First-principles data

crystal & method & remark & calculated lower sheet's gap [eV] & calculated upper sheet's gap [eV] \\
\hline
In2Se3-oct/InSe bilayer & HSE06 with r²SCAN's spin-orbit shift & - & 2.39 & 1.50 \\
SrFI on PtSTe & HSE06 with r²SCAN's spin-orbit shift & - & 1.23 & 5.42 \\
WS2 on ZrSSe & HSE06 with r²SCAN's spin-orbit shift & - & 1.38 & 2.04 \\
PtSe$_{2}$/GeSe bilayer & HSE06 with r²SCAN's spin-orbit shift & - & 1.82 & 1.74 \\
LaOCl/MoTe$_{2}$ bilayer & HSE06 with r²SCAN's spin-orbit shift & - & 1.37 & 5.90 \\
MoTeS/MoSTe bilayer & HSE06 with r²SCAN's spin-orbit shift & unreliable, as it has next to no gap & 1.49 & 1.49 \\
BN/BiOBr bilayer & HSE06 with r²SCAN's spin-orbit shift & - & 3.08 & 5.65 \\
BiI$_{3}$/GeSe bilayer & HSE06 with r²SCAN's spin-orbit shift & - & 1.82 & 2.16 \\
MgAl$_{2}$S$_{4}$/PtTeSe bilayer & HSE06 with r²SCAN's spin-orbit shift & - & 1.13 & 3.02 \\
CdPSe3 on GeSe & HSE06 with r²SCAN's spin-orbit shift & - & 1.82 & 2.37 \\
WTe$_{2}$/antimonene bilayer & HSE06 with r²SCAN's spin-orbit shift & - & 1.47 & 1.14 \\
GaSe/HfNI bilayer & HSE06 with r²SCAN's spin-orbit shift & - & 1.37 & 2.98 \\